First-principles data

With PBE0-D3(BJ), we obtain for gaseous Li(MeCp) a shortest Li-C bond in the coordination sphere of the central atom of 2.076 Å, a maximum centre–ligand Li–C bond distance of 2.100 Å, an IAO net atomic charge on the central lithium atom of 0.93 e and a Bader charge of the central Li atom of 0.87 e.
Calculations on gaseous Li(allyl)⁻ (doublet, anion of: (allyl)lithium) with ωB97X-D3(BJ) (remark: more diffuse functions might bind the anion more) yield a shortest centre–ligand Li–C bond distance of 2.094 Å and a largest Li–C separation between centre and ligand of 2.168 Å.